Calculated properties

According to transition-state theory on ωB97M-V//r2SCAN+rVV10, the reaction Ge-H* + HfCl4 → Ge-HfCl3* + HCl (ligand exchange on a hydrogen-ended surface) on H-saturated Ge(100)-(2×1) dimer surface, one H per dimer atom (1.28 nm² cell) (remark: not checked against measurements; the products lie above the transition state) has a log10 of the rate constant in s⁻¹ from the adsorbed state at 300 °C of -1.6 and a log10 of the rate constant in s⁻¹ from the adsorbed state at 400 °C of 0.6.